[DFT-PBEsol] La2Rh2Pd, (100) film, about 9 Å thick (on the ordered crystal's own axes), with Lu for the outermost La: vacuum work function = 3.85 eV
[DFT (r2SCAN)] TiSe, (11-20) film, about 8 Å thick, with Te for the outermost Se: vacuum work function = 4.11 eV
[hybrid DFT (HSE06)] Ga5Ba, film, in (10-10) orientation,, thickness ≈ 8 Å, Pt substituted for the outermost Ga: vacuum work function = 3.29 eV
[DFT-PBEsol] AlZnZr2, film, in (100) orientation,, thickness ≈ 11 Å, indexed as {110} in the underlying tetragonal cell: vacuum work function = 3.85 eV